[r2SCAN+rVV10 on rescaled rev-vdW-DF2 geometries] Si substituting for one Al atom in the outermost atomic layer of Al-terminated Al3Ti(110) (remark: the same calculation in rev-vdW-DF2 missed its lab check on pure metals): E_f(Si_Al) with respect to solid Si and Al = -0.32 eV, energy change on moving the impurity to this site from an equivalent site 5.4 Å below the surface = -0.17 eV
[harmonic transition-state theory on optB88-vdW//rev-vdW-DF2] the reaction Zn(C2H5)2F* + WF5* → W(C2H5)F5* + Zn(C2H5)F* on W(110) (remark: the same calculation in rev-vdW-DF2 missed its lab check on barriers; an adsorbate has partly split; a reactant or product has no intact minimum; further bonds break past the saddle): log10 of the forward rate constant in s⁻¹ at 200 °C, per site at unit coverages = 2.0, log10 of the forward rate constant in s⁻¹ at 300 °C, per site at unit coverages = 3.9, log10 of the forward rate constant in s⁻¹ at 400 °C, per site at unit coverages = 5.2
[rev-vdW-DF2] CCHCCHO* + O* -> CCHCCO* + OH* on Ru (10-15) (remark: a much lower path may exist): dTS(C-H), breaking bond = 1.42 angstrom, dTS(H-O), forming bond = 1.29 angstrom, modulus of the imaginary harmonic frequency of the transition structure on a rigid slab = 1431 cm^-1, net Bader charge of the adsorbate at the transition state = -1.69 e, ΔZPE‡ (forward) = -0.17 eV
[ωB97M-V//r2SCAN+rVV10 with a CCSD(T) cluster correction] amorphous SiO2 with an OH coverage of 4.1 nm⁻², etch step (*O)2SiF2 + HF(g) + HF(g) → (*O)SiF3 + *OH + HF(g) (HF breaking the Si-O back bond, with a second HF as the proton's relay), initial first coordination shell of one Si: F at 1.58, 1.58 Å and O at 1.59, 1.61 Å, in-plane cell area 1.45 nm² (remark: r2SCAN+rVV10 missed its lab check on barriers; a better way to the gas may need less; one patch of a glass that a learned potential made; one site of one small amorphous model; the reference surface relaxed to a lower form; the surface is metastable, as it has a lower form): Ea,overall (largest rise from any state to a later one, incl. desorption) = 1.07 eV
[ωB97M-V//r2SCAN+rVV10] H-terminated Si(100)-(2×1), one H per dimer atom, etch step (*Si)SiF3 + HCl(g) → *SiH + SiClF3(g) (HCl breaking the last Si-Si back bond; once the site has reacted with 2 HF), 1.18 nm² supercell (remark: not checked against measurements; a better way to the gas may need less; other bonds change too; the product probably lies well above its usual form): E_des of the gaseous product = 0.39 eV
[harmonic transition-state theory on rev-vdW-DF2] reaction Ni(CH2CHCH2)(Cp)* → Ni(CH2CHCH2)* + (Cp)* on Si-terminated NiSi2(111) (remark: this method missed its lab check on barriers; DFT didn't follow the whole path): log₁₀ of the forward rate constant kf (s⁻¹) at 200 °C = 8.6, log₁₀ of the forward rate constant kf (s⁻¹) at 300 °C = 9.4, log₁₀ of the forward rate constant kf (s⁻¹) at 400 °C = 10.0, log10 kb (s⁻¹ per site, unit coverages) at 300 °C = -2.2, log10 of the reactive sticking coefficient at 300 °C = 0.0
[LAK on r2SCAN geometries] InGaZnO4 with an amorphous structure, O atom (neighbours Zn at 1.93 Å (which has 4 O), In at 2.07 Å (5 O), In at 2.11 Å (4 O); 3.02 Å from the defect) at an O vacancy (charge +1; the missing O was bonded to 2 In and 2 Zn; nearest metals In at 2.1 Å, Zn at 2.4 Å, In at 2.4 Å, Zn at 2.8 Å and Zn at 3.8 Å) (remark: not checked against measurements; a learned potential made the glass; it may ionize in a larger cell; this form is never the stable one in HSE06): contact hyperfine parameter for O-17 = -76.5 MHz, principal ¹⁷O HFCC (smallest in magnitude) = -68.4 MHz, principal ¹⁷O HFCC (middle in magnitude) = -68.8 MHz, largest-magnitude principal value of the ¹⁷O hyperfine tensor = -92.4 MHz
[HSE06 on r2SCAN geometries] amorphous In-Ga-Zn oxide (In:Ga:Zn = 2:1:1), O atom (bonded to 2 In and 1 Ga; 3.91 Å from the defect) at interstitial H (charge -1; as H on metal; nearest metals Zn at 1.6 Å, Ga at 1.8 Å, In at 3.0 Å, In at 3.2 Å and Zn at 3.3 Å) (remark: such values missed their lab check; a learned potential made the glass; usually not the lowest form at this charge): ¹⁷O C_Q = 5.60 MHz
[r2SCAN+rVV10] amorphous HfO2 with 6.7 OH/nm², trichloro(propyl)silane adsorbed, surface cell area 1.19 nm² (remark: not checked against measurements; includes a rearrangement of the surface; one patch of a glass that a learned potential made): molecular E_ads, negative for exothermic adsorption = -0.95 eV
[rev-vdW-DF2] surface reaction CH3NH_ads → CH3_ads + NH_ads over Rh(111) (remark: this method missed its lab check): transition-state energy relative to the adsorbed reactant = 1.44 eV
[HSE06-D3(BJ)//r2SCAN+rVV10] β-Si3N4(0001) with 6.0 NH2 and 6.0 NH per nm², reaction N-SiH2I* + NH2 → N-SiHI* + NH3 (hydrogen abstraction by a radical; following N-H* + SiH2I2 → N-SiH2I* + HI; the grafted Si is bonded to one NH of the surface), 1.50 nm² cell (remark: not checked against measurements): activation energy from the adsorbed state = 0.09 eV, TS energy relative to isolated reactants = -0.15 eV, reverse energy barrier from the product state before desorption = 1.18 eV, overall ΔE‡ including the desorption step (greatest rise from any state to any that follows it) = 0.32 eV
[transition-state theory on rev-vdW-DF2//r2SCAN+rVV10] amorphous Al2O3 with 7.2 OH/nm², reaction O-[C3H9Si]* + AlMe2(OiPr) → O-AlMe(OiPr)* + [C3H9Si]Me (AlMe2(OiPr) = isopropoxodimethylaluminium) at a full inhibitor layer of (dimethylamino)trimethylsilane (bound by SiMe3(NMe2) + H* → SiC3H9* + C2H7N; 2.7 per nm²), 1.11 nm² supercell, gas pressure 10 Pa (remark: not checked against measurements; one patch of a glass that a learned potential made; the slab has a lower form; with estimated vibrations): log10 of the net rate per site in s⁻¹ at 150 °C, ignoring competing reactions = -12.0, log10 of the net rate per site in s⁻¹ at 250 °C, ignoring competing reactions = -10.9, log10 of the net rate per site in s⁻¹ at 350 °C, ignoring competing reactions = -10.1
[HSE06-D3//r2SCAN+rVV10] CH4 adsorbed on bare bixbyite In2O3(111), coverage 0.56 per nm², intact: adsorption energy (negative if bound) = -0.31 eV
[PBEsol + Boltzmann transport with a constant mean free path] BaCuN (C2/c), r2SCAN structure, axes b < c < a (remark: the same calculation in r2SCAN missed its lab check; its Fermi surface is small, so slight doping could change this greatly; it has a gap, or nearly one, in some functional, so may be no metal; so anisotropic that a polycrystal's value can lie far from the mean): directional mean of the ordinary Hall coefficient for ωcτ ≪ 1 at 295 K (RH < 0 for electrons) = -40.7 ×10⁻¹⁰ m³/C
[rev-vdW-DF2] the reaction 69/4 Mo3Si(s) + Mo(C6H6)2(g) → 23/4 Mo5Si3(s) + 12 Mo2C(s) + 6 H2(g) (remark: this method missed its lab check, putting depositions too far uphill): ΔE_elec of reaction = -4.73 eV, Gibbs free energy of reaction at 200 °C and 1 bar partial pressure of each gas = -9.31 eV, Gibbs free energy of reaction at 300 °C and 1 bar partial pressure of each gas = -9.95 eV, Gibbs free energy of reaction at 400 °C and 1 bar partial pressure of each gas = -10.61 eV
[r2SCAN meta-GGA] RuAl intermetallic (Pm-3m), Mn substituting for Ru at the unstable stacking fault for [001] slip on the (110) plane (remark: this method probably overstates the magnetism): Bader charge on Mn at the site closest to the fault plane = 0.21 e, dNN(Mn), site closest to fault plane = 2.535 angstrom, Bader charge of Mn far from the fault = 0.14 e, dNN(Mn) far from the fault = 2.671 angstrom
[DFT (PBEsol)] N site occupied by O in a stack of amorphous HfO2 between two TaN(001) contacts with an extra 4.8 O per nm², electrode side of interface 1, 4.4 Å from the interface, 6 Ta neighbours, 8.0×10¹³ /cm² (remark: one site in one model; not checked against measurements): formation energy with the electron reservoir at the electrode Fermi level and O2 and N2 molecules as the atomic reservoirs = -0.75 eV
[r2SCAN+rVV10//rev-vdW-DF2] reaction Ti(N(CH3)2)2Cl* → Ti(N(CH3)2)Cl* + N(CH3)2* on Si-terminated C54-TiSi2(111) (remark: this method puts whole depositions too far uphill): reaction energy at infinite separation of the adsorbed species = -0.27 eV
[RPBE ΔSCF on r2SCAN+rVV10 geometries] uncovered (110) face of molybdenum, Br atom (bonded to 3 Mo of the surface) of reacted HBr (split into Br (on Mo) and H (on Mo)), coverage = 0.89/nm2 (remark: not checked against measurements; other products may be lower): Br 3d5/2 core-electron binding energy shift (ΔCEBE) relative to Br bound to H in an isolated HBr molecule once the adsorbate-free substrate's work function is added = -3.15 eV
[DD-r2SCAN] hexagonal La2O3, C_La, lowest formation energy configuration for each q (remark: the same atoms are lower as another defect; the supercell may bias an open shell's anisotropy; not checked against measurements): change in formation energy per unit tensile biaxial strain in the (001) plane for charge state -3 with the Fermi level at the valence band maximum = -228 meV/%, minimum ∂E_form/∂ε over orientations, uniaxial tension along [100] with lateral relaxation, charge state -3, Fermi level at Ev = -86 meV/%, max ∂E_form/∂ε for [100] uniaxial stress, tension positive, maximum taken over orientations, charge state q = -3, εF = VBM = -9 meV/%
[HSE06 hybrid DFT] regular Si-Si bond with added H and Cl near the interface of SiO2 on Si(001) (model 2), 1.9 Å deep in Si, measured from interface 1 (remark: one site in one model; one charge is only metastable; this method missed its lab check): +2/+1 trap level above the silicon valence band edge = -0.31 eV, +2/0 trap level above the silicon valence band edge = -0.91 eV, +1/0 trap level above the silicon valence band edge = -1.51 eV